Computed values

* α-cristobalite SiO2(101) surface with 4.9 single silanol groups per nm², band of the Si-O stretch of OH bonded to Si (mixed with the motion of the slab's own bonds; the higher in wavenumber of 2 such; one mode per cell) at the reacting site before the step Al-O-H* + HfCl4 → Al-O-HfCl3* + HCl (earlier: AlMe3 monomer binds at O-H and loses Me as CH4, then H2O replaces the grafted group's Me with OH, releasing CH4 (twice)), 1.6 nm² cell: rev-vdW-DF2 (remark: not checked against measurements) infrared band strength per cell for out-of-plane polarisation 21 km/mol